Calculated properties

Crystal  System  Method  Remark  Result
amorphous SiO2 with 4.1 F per nm²  ligand transfer F* + GeCl4 → Cl* + GeFCl3, which hands Cl to a top Si atom (originally bonded to 3 O and 1 F), 1.45 nm² cell  rev-vdW-DF2//r2SCAN+rVV10  not checked against measurements; one patch of a glass that a learned potential made; the surface is metastable, as it has a lower form  pre-reaction adsorption energy, negative for a bound state -0.46 eV; overall reaction energy, separated reactants to separated products 0.64 eV; reaction energy from the separated reactants to the adsorbed products, before desorption 0.70 eV; energy to desorb the gaseous product -0.06 eV
clean GaAs(001) with α-type c(4×4) reconstruction  reaction CCl4(g) → CCl3* + Cl* (dissociative adsorption; CCl3 goes to the As atom and Cl to the Ga atom) at the two atoms of one dimer (bare Ga and bare As), central dimer of the block, 1.28 nm² surface cell  RPBE//r2SCAN+rVV10  not checked against measurements  adsorption energy prior to reaction, negative for binding 0.26 eV; energy change on going from the separated reactants to the product -0.78 eV
H/Ge(100)-(2×1) with H-Ge-Ge-H dimers  etch step (*Ge)2(*GeH)Ge• + C2F6(g) → (*Ge)2(*GeH)GeF + CF3(CF2)(g) (the dangling bond taking F from C2F6), 1.28 nm² slab model  RPBE//r2SCAN+rVV10  not checked against measurements  pre-reaction adsorption energy (negative = favorable) 0.18 eV; overall reaction energy (isolated reactants to isolated products) 0.43 eV; reaction energy from separated reactants to adsorbed products 0.57 eV; E_des of the gaseous product -0.14 eV
unpassivated GaSb(110) surface  etch step *Ga + *SbH2 + HBr(g) → *Ga-Br + SbH3(g) (HBr turning SbH2 into SbH3; once the site has reacted with 2 HBr), 1.58 nm² slab model  r2SCAN+rVV10  not checked against measurements  pre-reaction adsorption energy (negative = favorable) -0.53 eV; overall reaction energy (isolated reactants to isolated products) 0.57 eV; ΔE_rxn (separated reactants → separated products, best site found) -0.43 eV; reaction energy from separated reactants to adsorbed products -0.19 eV
(111) surface of β-PbF2  ligand transfer F* + AlCl(CH3)2 → Cl* + AlF(CH3)2, which hands Cl to a top Pb atom (originally bonded to 7 F), A = 1.35 nm² per surface cell  r2SCAN+rVV10  not checked against measurements  pre-reaction adsorption energy, negative for a bound state -2.37 eV
β-Si3N4(0001) with 6.0 OH and 6.0 NH per nm²  etch step (*N)2(*NH)SiF + HCl(g) → (*N)2SiClF···*NH2 (HCl adding across the Si-N back bond (to *NH)), 1.50 nm² cell  r2SCAN+rVV10  not checked against measurements; the surface is metastable, as it has a lower form  pre-reaction adsorption energy (negative = favorable) -0.38 eV
Si(100)-(2×1), with one H on each dimer atom  etch step (*Si)2(*SiH)SiI + I2(g) → (*Si)(*SiH)SiI2 + *SiI (I2 breaking the Si-Si back bond), 1.18 nm² cell  RPBE//r2SCAN+rVV10  not checked against measurements  pre-reaction adsorption energy (negative = favorable) 0.18 eV; E_rxn (product minus isolated reactants) 1.64 eV
bare β-Ga2O3(010)  ligand transfer O* + Htfac → O-H* + tfac* (tfac = trifluoroacetylacetonate), which hands tfac to a top Ga atom (originally bonded to 3 O), 1.37 nm² cell  ωB97M-V//r2SCAN+rVV10  not checked against measurements; the surface is metastable, as it has a lower form  pre-reaction adsorption energy, negative for a bound state -1.77 eV; energy change from the separated reactants to the product -3.24 eV; reaction energy from the separated reactants to the product, in the surface's lowest form found -3.76 eV
pristine Ta(110) surface  reaction BH3 → BH2* + H* (dissociative adsorption), lateral cell area of 1.23 nm²  r2SCAN+rVV10  not checked against measurements  adsorption energy prior to reaction, negative for binding -3.18 eV; energy change on going from the separated reactants to the product -3.71 eV; energy of reaction from isolated reactants to product, at the best site identified -3.92 eV
otherwise hydrogen-terminated diamond(110)  reaction H(g) + NH2* → NH* + H2(g) (abstraction by a radical) at a surface C atom, neighbouring C capped by H, 1.07 nm² simulation cell  rev-vdW-DF2//r2SCAN+rVV10  not checked against measurements  adsorption energy prior to reaction, negative for binding -0.26 eV; reaction energy ΔE, separated reactants → separated products -0.61 eV; reaction energy from separated reactants to adsorbed products, before desorption -0.67 eV; desorption energy of the volatile product 0.07 eV
(10-14) surface of CoCl2 with one extra CoCl2 unit  ligand transfer Cl* + Hhfac → hfac* + HCl, which hands hfac to the added Co atom (originally bonded to 4 Cl), A = 1.49 nm² per surface cell  RPBE//r2SCAN+rVV10  not checked against measurements  pre-reaction adsorption energy, negative for a bound state 0.20 eV; overall reaction energy, separated reactants to separated products 0.17 eV; reaction energy from the separated reactants to the adsorbed products, before desorption 0.29 eV; energy to desorb the gaseous product -0.12 eV
fluorine-terminated m-HfO2(-111) with a F surface density of 18.3 nm⁻²  ligand transfer F* + SiHCl(CH3)2 → H* + SiFCl(CH3)2, which hands H to a top Hf atom (originally bonded to 5 F and 3 O), A = 1.31 nm² per surface cell  RPBE//r2SCAN+rVV10  not checked against measurements; the starting site has a lower form; the surface is metastable, as it has a lower form  pre-reaction adsorption energy, negative for a bound state 0.45 eV; reaction energy from the separated reactants to the adsorbed products, before desorption 1.18 eV; E_rxn for the most stable form of the surface found, isolated reactants to isolated products 0.01 eV
hydroxylated monoclinic ZrO2(-111), with 2.3 terminal OH, 2.3 bridging OH and 2.3 H2O per nm²  reaction O-H* + Sn(NMe2)4 → O-Sn(NMe2)3* + HNMe2 (first ligand exchange), 1.33 nm² cell  ωB97M-V//r2SCAN+rVV10  not checked against measurements  adsorption energy prior to reaction, negative for binding -1.23 eV; reaction energy ΔE, separated reactants → separated products -0.22 eV; reaction energy from separated reactants to separated products, best site found -1.56 eV; reaction energy from separated reactants to adsorbed products, before desorption -1.27 eV; desorption energy of the volatile product 1.05 eV
clean InAs(110) surface  reaction AsH3(g) → AsH2* + H* (dissociative adsorption; AsH2 goes to the In atom and H to the As atom) at two bonded surface atoms (bare In and bare As), lateral cell area of 1.57 nm²  r2SCAN+rVV10  not checked against measurements  adsorption energy prior to reaction, negative for binding -0.59 eV; energy change on going from the separated reactants to the product -0.69 eV
Si0.5Ge0.5(100)-(2×1), with one H on each dimer atom  etch step H2O2(g) → H2O (near the surface, with no covalent bond to it) + O (on a further Ge and its neighbour Ge), with the surface's Ge-Ge and Ge-Ge parted (the first reaction of H2O2 near the Ge-Ge back bond of (*Ge)(*Si)(*SiH)GeH), near the site: one Ge that starts bonded to Si at 2.38, Ge at 2.44, Ge at 2.44 and Ge at 2.46 Å, 1.22 nm² cell  HSE06-D3(BJ)//r2SCAN+rVV10  not checked against measurements; one random arrangement of the alloy  pre-reaction adsorption energy (negative = favorable) -0.25 eV; E_rxn (product minus isolated reactants) -1.18 eV
bare α-Al2O3(1-102)  etch step Cl2(g) → Cl (on 1 Al) + Cl (on 1 O) (Cl2 breaking its Cl-Cl bond), 1.22 nm² cell  RPBE//r2SCAN+rVV10  not checked against measurements  pre-reaction adsorption energy (negative = favorable) -0.18 eV; E_rxn (product minus isolated reactants) 0.22 eV
GaN(0001) with 75 % F coverage relative to top-layer Ga  etch step *GaF + HCl(g) → *GaF-Cl + H (on 1 N), where Cl is shared with Ga (HCl splitting its H-Cl bond), site with one Ga atom initially bonded to one F (1.77 Å) and three N (1.95, 1.97, 1.97 Å), 1.05 nm² surface cell  HSE06-D3(BJ)//r2SCAN+rVV10  not checked against measurements; the polar slab has an unscreened field  pre-reaction adsorption energy, negative for a bound state -0.21 eV
(0001) surface of LaF3  ligand transfer F* + SiBr(CH3)3 → Br* + SiF(CH3)3, which hands Br to a top La atom (originally bonded to 9 F), A = 1.33 nm² per surface cell  RPBE//r2SCAN+rVV10  not checked against measurements  pre-reaction adsorption energy, negative for a bound state 0.34 eV; overall reaction energy, separated reactants to separated products -0.32 eV; reaction energy from the separated reactants to the adsorbed products, before desorption 1.00 eV
hydroxylated wurtzite-structure ZnO(10-10) slab with 3.0 on-top OH, 3.0 bridging OH and 3.0 H2O per nm²  reaction O-H* + WF6 → O-WF5* + HF (first ligand exchange), lateral cell area of 1.34 nm²  rev-vdW-DF2//r2SCAN+rVV10  not checked against measurements; other bonds change too  adsorption energy prior to reaction, negative for binding -1.36 eV; reaction energy ΔE, separated reactants → separated products -0.46 eV; reaction energy from separated reactants to adsorbed products, before desorption -1.01 eV; desorption energy of the volatile product 0.55 eV